| formula | system | theory | result |
|---|---|---|---|
| aqueous [Hf(C3H6NO2)(OH)3(H2O)] | octahedral, singlet, ligand bound by 1 amine N and 1 carboxyl O; ligand, in any protonation state: β-alaninate | B3LYP-D4/C-PCM with 12 explicit outer waters | ⟨r(Hf–O_carboxyl)⟩ 2.113 Å; mean Hf–N_amine distance 2.386 Å; average Hf–OH bond length 2.037 Å; mean hafnium–oxygen distance for inner-sphere water ligands 2.246 Å; number of solute–outer water hydrogen bonds with the solute as donor 4; H-bond count with outer waters (solute as acceptor) 5 |
| [Hf(C2H3O2)(OH)5]2− in water | pentagonal bipyramidal, singlet, ligand bound by 2 carboxyl O; ligand, in any protonation state: acetate | B3LYP-D4/C-PCM with 12 explicit outer waters | ⟨r(Hf–O_carboxyl)⟩ 2.364 Å; average Hf–OH bond length 2.120 Å; number of solute–outer water hydrogen bonds with the solute as donor 2; H-bond count with outer waters (solute as acceptor) 11 |